{"compound": "Cs2Tl2I3Cl3", "space_group": "No. 160", "system": "ε_biax = +1% in the (0001) plane", "method": "PBEsol", "calculated direct band gap [eV]": 1.034}